DFT-PBEsol run on orthorhombic LiMgTi₄V₂N₈ in C222 finished: magnetic moment per atom = 0.0 Bohr magnetons per atom
DFT-r2SCAN run on monoclinic Nb₂S₃ in P2₁/m (remark: the magnetic order is undecided) finished: magnetic moment per atom = 0.0 Bohr magnetons per atom
r2SCAN+U run on cubic LaCu₃Ta₂Tc₂O₁₂ in Pn-3 finished: magnetic moment per atom = 0.0 Bohr magnetons per atom
r2SCAN+U run on orthorhombic Bi₃FeO₆ in Cmc2₁ finished: magnetic moment per atom = 0.0 Bohr magnetons per atom
r2SCAN+U+rVV10 run on trigonal Mn₂WO₇ in P3 (remark: the magnetic order is undecided) finished: magnetic moment per atom = 0.0 Bohr magnetons per atom
DFT-r2SCAN run on trigonal ZnGeC in P-3m1 finished: magnetic moment per atom = 0.0 Bohr magnetons per atom
r2SCAN+rVV10 run on trigonal ordered Hg₀.₆Cd₀.₄Te in P3₂21 finished: magnetic moment per atom = 0.0 Bohr magnetons per atom
DFT-r2SCAN run on orthorhombic ReRu₂OsIr₄ in Amm2 finished: magnetic moment per atom = 0.0 Bohr magnetons per atom
DFT-HSE06 run on Cs2CoFe2O6 in Cm finished: magnetic moment per atom = 0.0 Bohr magnetons per atom
DFT-r2SCAN run on orthorhombic TcNi₂B₂ in Pmmm finished: magnetic moment per atom = 0.0 Bohr magnetons per atom
DFT-r2SCAN run on Ti3OsIr in P4/mmm finished: magnetic moment per atom = 0.0 Bohr magnetons per atom
DFT-r2SCAN run on orthorhombic GdZrO₄ in Pbam finished: magnetic moment per atom = 0.0 Bohr magnetons per atom